Calculated properties

formula & symmetry & case & theory & remark & result \\
\hline
monoclinic HfO$_{2}$ & P2$_{1}$/c & interstitial Cu ($\mathrm{Cu_{i}}$), charge 0, spin 1/2, about C1 symmetry, nucleus: Cu with 4 O at 1.95 to 2.37 Å and 4 Hf at 2.57 to 2.74 Å, part of the defect and with the most spin & DD-PBE0 on HSE06 geometries & not checked against measurements; this charge is never the stable one & quadrupole coupling eQVzz/h of ⁶³Cu -42.5 MHz \\
4H-SiC & P63mc & Cu on Si's site, 4H polytype, charge 0, spin 3/2, on the hexagonal site of Si, about C3v symmetry, nucleus: Cu with 4 C at 2.01 to 2.02 Å, part of the defect and with the most spin & r2SCAN on HSE06 geometries & not checked against measurements & quadrupole coupling eQVzz/h of ⁶³Cu -2.21 MHz \\
wurtzite GaN & P63mc & Cu on Ga's site, charge -1, spin 1/2, about Cs symmetry, nucleus: Cu with 4 N at 1.96 to 2.05 Å, part of the defect and with the most spin & DD-PBE0 on HSE06 geometries & not checked against measurements & quadrupole coupling eQVzz/h of ⁶³Cu -139 MHz \\
α-quartz SiO$_{2}$ & - & C-Cu pair ($\mathrm{C_{O}}$–$\mathrm{Cu_{i}}$), charge +1, spin 1, about C1 symmetry, nucleus: Cu with 1 C at 1.90 Å and 3 O at 2.05 to 2.11 Å, part of the defect, 1.9 Å from the atom with the most spin & DD-PBE0 on HSE06 geometries & not checked against measurements; the ground state is unsure & quadrupole coupling eQVzz/h of ⁶³Cu -62.6 MHz \\
alpha-Al2O3 & R-3c & Cu on Al's site, charge +1, spin 1/2, about C1 symmetry, nucleus: Cu with 6 O at 1.86 to 1.99 Å, part of the defect and with the most spin & DD-PBE0 on HSE06 geometries & not checked against measurements & quadrupole coupling eQVzz/h of ⁶³Cu -54.0 MHz \\
c-Si & - & Cu substitutional (CuSi), charge -2, spin 1/2, about Cs symmetry, nucleus: Cu with 4 Si at 2.27 to 2.31 Å, part of the defect, 2.31 Å from the atom with the most spin & r2SCAN on HSE06 geometries & not checked against measurements & quadrupole coupling eQVzz/h of ⁶³Cu -47.7 MHz \\
wurtzite ZnO & - & Cu-N pair (CuZn–NO), charge +2, spin 1, about Cs symmetry, nucleus: Cu with 2 O at 1.85 Å and 1 N at 1.87 Å, part of the defect, 1.87 Å from the atom with the most spin & hybrid DFT (HSE06) & not checked against measurements & quadrupole coupling eQVzz/h of ⁶³Cu -36.3 MHz; field-gradient asymmetry η 0.86 \\
rutile (TiO$_{2}$) & - & Cu incorporated on the Ti sublattice (CuTi), charge -2, spin 1/2, about C2h symmetry, nucleus: Cu with 6 O at 1.97 to 2.10 Å, part of the defect and with the most spin & DD-PBE0 on HSE06 geometries & not checked against measurements & quadrupole coupling eQVzz/h of ⁶³Cu -117 MHz \\